Computed values

Crystal, Space group, Functional, Density of states within about 0.4 eV of the Fermi level [states/eV per atom]
trigonal Si8GeC5Sn2, #156, GFN1-xTB (tight binding), 0.306